PtPd2Ni5Si4 (space group Pm)
functional: HSE
DOS within ~0.4 eV of EF: 0.152 states/eV per atom

ordered MoS0.25Se0.25Te1.5 (space group Cm), V_Te^0 center (site 5 of 6), pure-element reservoirs, 24-atom supercell
functional: r2SCAN+SOC
remark: doubtful: it includes the strain energy of another functional's geometry
formation energy: 2.43 eV

SnCoGe (space group F-43m), (110) surface, 18.7 Å slab
functional: r²SCAN
remark: doubtful: the k-mesh, or the interpolation on it, may be too coarse
DOS within ~0.2 eV of EF: 0.578 states/eV per atom

AgSbF4 (space group P4/mmm)
functional: WC
modulus of rigidity (Hill average): 24.61 GPa
aggregate Young's modulus Y (VRH): 67.27 GPa
elastic constant C11: 132.6 GPa
elastic constant C12: 70.22 GPa
elastic constant C13: 60.25 GPa
elastic constant C33: 115.1 GPa

Y10Ga3As3 (space group P-62m), Hf_Y center (8-fold site), dopant: Hf, 5%
functional: rev-vdW-DF2
DOS within ~0.4 eV of EF: 0.772 states/eV per atom

Fe2Hf3Si4 (space group C2/m), Fe_Si^0 center (next to 1 Fe and 2 Si), periodic cell with 36 atoms
functional: r²SCAN
remark: doubtful
degree of spin polarisation around EF: -1.48 %
maximum local spin moment: 1.968 Bohr magnetons

ordered In0.25Al0.75N (space group R3m), (11-20) surface, 6.4 Å slab
functional: LDA
remark: doubtful: it includes the strain energy of another functional's geometry
specific surface energy: 2.00 J/m²

Cu6Zn (space group R-3), Li_Zn center, on 1 of 4 sublattice sites
functional: r2SCAN+SOC
DOS within ~0.4 eV of EF: 0.291 states/eV per atom